| Formula | Symmetry | experiment | Theory | Result |
|---|---|---|---|---|
| Ba2WO3F4 | Cc | - | r2SCAN shifted to the HSE06 gap | refractive index in the long-wavelength limit 1.77; optical dielectric constant 3.12; real refractive index (589 nm) 1.79; double refraction at long wavelengths 0.055; optical birefringence at 589 nm 0.061; Abbe number 40 |
| lithium nickel silicate | Pc, #7 | - | r2SCAN+U shifted to the HSE06 gap | refractive index in the long-wavelength limit 1.69; optical dielectric constant 2.84; real refractive index (589 nm) 1.71; double refraction at long wavelengths 0.021; optical birefringence at 589 nm 0.024; Abbe number 46 |
| C12H6N4 | P21/c | - | r2SCAN+rVV10 shifted to the HSE06 gap | refractive index in the long-wavelength limit 1.88; optical dielectric constant 3.54; real refractive index (589 nm) 1.96; double refraction at long wavelengths 0.646; optical birefringence at 589 nm 0.735; Abbe number 16 |
| NaCu2(SO4)2(OH)·H2O | Cm, #8 | NaCu2(SO4)2(OH)(H2O) (natrochalcite, C2/m): refractive index 1.655 (at 589 nm) | r2SCAN shifted to the HSE06 gap | refractive index in the long-wavelength limit 1.67; optical dielectric constant 2.78; real refractive index (589 nm) 1.69; double refraction at long wavelengths 0.112; optical birefringence at 589 nm 0.127; Abbe number 43 |
| KMoCl5 (potassium molybdenum chloride) | C2/c, #15 | - | r2SCAN+U+rVV10 shifted to the HSE06 gap | refractive index in the long-wavelength limit 1.98; optical dielectric constant 3.92; real refractive index (589 nm) 2.13; double refraction at long wavelengths 0.186; optical birefringence at 589 nm 0.290; optical absorption edge at 1 μm⁻¹ (direct transitions only) 1.76 eV |
| CaSc2HfO6 (calcium scandium hafnium oxide) | R3, #146 | - | r2SCAN shifted to the HSE06 gap | refractive index in the long-wavelength limit 1.95; optical dielectric constant 3.80; real refractive index (589 nm) 1.98; double refraction at long wavelengths 0.049; optical birefringence at 589 nm 0.052; Abbe number 44 |
| titanium pyrophosphate | C2/c, #15 | - | r2SCAN shifted to the HSE06 gap | refractive index in the long-wavelength limit 1.86; optical dielectric constant 3.46; real refractive index (589 nm) 1.91; double refraction at long wavelengths 0.065; optical birefringence at 589 nm 0.076; Abbe number 25 |
| TlY(SO4)2 | C2/m, #12 | - | r2SCAN shifted to the HSE06 gap | refractive index in the long-wavelength limit 1.63; optical dielectric constant 2.66; real refractive index (589 nm) 1.65; double refraction at long wavelengths 0.024; optical birefringence at 589 nm 0.025; Abbe number 53 |
| CsZn2(BO3)Cl2 | R32 | - | r2SCAN shifted to the HSE06 gap | refractive index in the long-wavelength limit 1.56; optical dielectric constant 2.43; real refractive index (589 nm) 1.57; double refraction at long wavelengths 0.015; optical birefringence at 589 nm 0.017; Abbe number 54 |
| Cd2NiTeO6 | P21/c | - | r2SCAN+U shifted to the HSE06 gap | refractive index in the long-wavelength limit 2.05; optical dielectric constant 4.21; real refractive index (589 nm) 2.10; double refraction at long wavelengths 0.011; optical birefringence at 589 nm 0.010; Abbe number 27 |
| IOCl | P21/c | - | r2SCAN+rVV10 shifted to the HSE06 gap | refractive index in the long-wavelength limit 2.24; optical dielectric constant 5.01; real refractive index (589 nm) 2.39; double refraction at long wavelengths 0.569; optical birefringence at 589 nm 0.689; optical absorption edge at 1 μm⁻¹ (direct transitions only) 2.91 eV |
| YCu3Te3 (yttrium copper telluride) | Pnnm, #58 | - | r2SCAN shifted to the HSE06 gap | refractive index in the long-wavelength limit 3.30; optical dielectric constant 10.9; real refractive index (589 nm) 3.94; double refraction at long wavelengths 0.190; optical birefringence at 589 nm 0.126; optical absorption edge at 1 μm⁻¹ (direct transitions only) 1.34 eV |
| NpBr2F | R3m, #160 | - | r2SCAN+rVV10 shifted to the HSE06 gap | refractive index in the long-wavelength limit 1.91; optical dielectric constant 3.66; real refractive index (589 nm) 1.96; double refraction at long wavelengths 0.015; optical birefringence at 589 nm 0.021; Abbe number 25 |
| PbFe2O(BO3)2 | R32, #155 | - | r2SCAN+U shifted to the HSE06 gap | refractive index in the long-wavelength limit 1.80; optical dielectric constant 3.26; real refractive index (589 nm) 1.85; double refraction at long wavelengths 0.075; optical birefringence at 589 nm 0.093; Abbe number 22 |
| In2H2Te2SO11 | C2/c, #15 | - | r2SCAN+rVV10 shifted to the HSE06 gap | refractive index in the long-wavelength limit 1.85; optical dielectric constant 3.43; real refractive index (589 nm) 1.89; double refraction at long wavelengths 0.028; optical birefringence at 589 nm 0.032; Abbe number 36 |
| Tl2PdI2Cl4 | C2/m, #12 | - | r2SCAN+rVV10 shifted to the HSE06 gap | refractive index in the long-wavelength limit 3.11; optical dielectric constant 9.67; real refractive index (589 nm) 2.34; double refraction at long wavelengths 1.938; optical birefringence at 589 nm 0.889; optical absorption edge at 1 μm⁻¹ (direct transitions only) 1.18 eV |
| C10H9ClCuN2O5 | C2/m, #12 | - | r2SCAN+rVV10 shifted to the HSE06 gap | refractive index in the long-wavelength limit 1.77; optical dielectric constant 3.13; real refractive index (589 nm) 1.81; double refraction at long wavelengths 0.391; optical birefringence at 589 nm 0.445; Abbe number 25 |
| BiZrSbO6 | P-31c, #163 | - | r2SCAN shifted to the HSE06 gap | refractive index in the long-wavelength limit 2.13; optical dielectric constant 4.53; real refractive index (589 nm) 2.19; double refraction at long wavelengths 0.064; optical birefringence at 589 nm 0.063; Abbe number 25 |
| SrNiIrO6 (strontium nickel iridium oxide) | P312, #149 | - | r2SCAN+U shifted to the HSE06 gap | refractive index in the long-wavelength limit 2.61; optical dielectric constant 6.79; real refractive index (589 nm) 3.18; double refraction at long wavelengths 0.370; optical birefringence at 589 nm 0.626; optical absorption edge at 1 μm⁻¹ (direct transitions only) 1.90 eV |
| C15H18N2O3 | P-1, #2 | - | r2SCAN+rVV10 shifted to the HSE06 gap | refractive index in the long-wavelength limit 1.78; optical dielectric constant 3.15; real refractive index (589 nm) 1.84; double refraction at long wavelengths 0.337; optical birefringence at 589 nm 0.402; Abbe number 14 |
| K3TlF4 (potassium thallium fluoride) | I4/mmm, #139 | - | r2SCAN shifted to the HSE06 gap + SOC | refractive index in the long-wavelength limit 1.60; optical dielectric constant 2.57; real refractive index (589 nm) 1.63; double refraction at long wavelengths 0.021; optical birefringence at 589 nm 0.027; Abbe number 28 |
| Rb3La3PuS8 (rubidium lanthanum plutonium sulfide) | R-3m, #166 | - | r2SCAN+rVV10 shifted to the HSE06 gap | refractive index in the long-wavelength limit 2.10; optical dielectric constant 4.41; real refractive index (589 nm) 2.27; double refraction at long wavelengths 0.183; optical birefringence at 589 nm 0.355; optical absorption edge at 1 μm⁻¹ (direct transitions only) 2.15 eV |
| rubidium hexafluoronickelate(IV) | Fm-3m, #225 | - | r2SCAN+U shifted to the HSE06 gap | refractive index in the long-wavelength limit 1.58; optical dielectric constant 2.49; real refractive index (589 nm) 1.61; Abbe number 26; optical absorption edge at 1 μm⁻¹ (direct transitions only) 4.86 eV; computed energy difference ΔE (absorption onset minus band gap) 0.19 eV |
| BaPaTaS6 | P-31c | - | r2SCAN+rVV10 shifted to the HSE06 gap | refractive index in the long-wavelength limit 2.58; optical dielectric constant 6.66; real refractive index (589 nm) 2.93; double refraction at long wavelengths 0.191; optical birefringence at 589 nm 0.296; optical absorption edge at 1 μm⁻¹ (direct transitions only) 2.51 eV |
| KBiP2S7 | P21/c | - | r2SCAN shifted to the HSE06 gap + SOC | refractive index in the long-wavelength limit 2.51; optical dielectric constant 6.32; real refractive index (589 nm) 2.76; double refraction at long wavelengths 0.132; optical birefringence at 589 nm 0.209; optical absorption edge at 1 μm⁻¹ (direct transitions only) 2.66 eV |
| Li2TcO3 (lithium technetium oxide) | C2/c, #15 | - | r2SCAN shifted to the HSE06 gap | refractive index in the long-wavelength limit 2.34; optical dielectric constant 5.50; real refractive index (589 nm) 2.48; double refraction at long wavelengths 0.523; optical birefringence at 589 nm 0.681; Abbe number 12 |
| tetragonal palladium(II) fluoride | - | - | r2SCAN shifted to the HSE06 gap | refractive index in the long-wavelength limit 1.90; optical dielectric constant 3.61; real refractive index (589 nm) 2.00; double refraction at long wavelengths 0.053; optical birefringence at 589 nm 0.085; Abbe number 11 |
| CsBa2SnS4Cl | I4/mcm | - | r2SCAN+rVV10 shifted to the HSE06 gap | refractive index in the long-wavelength limit 2.09; optical dielectric constant 4.39; real refractive index (589 nm) 2.17; double refraction at long wavelengths 0.090; optical birefringence at 589 nm 0.109; Abbe number 19 |
| BaHgGeS4 | Ama2 | - | r2SCAN+rVV10 shifted to the HSE06 gap | refractive index in the long-wavelength limit 2.31; optical dielectric constant 5.33; real refractive index (589 nm) 2.43; double refraction at long wavelengths 0.186; optical birefringence at 589 nm 0.212; Abbe number 14 |
| CuPdCl4 (copper palladium chloride) | P-1, #2 | - | r2SCAN+rVV10 shifted to the HSE06 gap | refractive index in the long-wavelength limit 2.07; optical dielectric constant 4.30; real refractive index (589 nm) 2.20; double refraction at long wavelengths 0.536; optical birefringence at 589 nm 0.688; optical absorption edge at 1 μm⁻¹ (direct transitions only) 2.61 eV |
| Rb4EuBr6 (rubidium europium bromide) | R-3c, #167 | - | r2SCAN+rVV10 shifted to the HSE06 gap | refractive index in the long-wavelength limit 1.63; optical dielectric constant 2.65; real refractive index (589 nm) 1.65; double refraction at long wavelengths 0.007; optical birefringence at 589 nm 0.008; Abbe number 35 |
| strontium orthogermanate | Pna21, #33 | - | r2SCAN shifted to the HSE06 gap | refractive index in the long-wavelength limit 1.77; optical dielectric constant 3.13; real refractive index (589 nm) 1.79; double refraction at long wavelengths 0.015; optical birefringence at 589 nm 0.016; Abbe number 50 |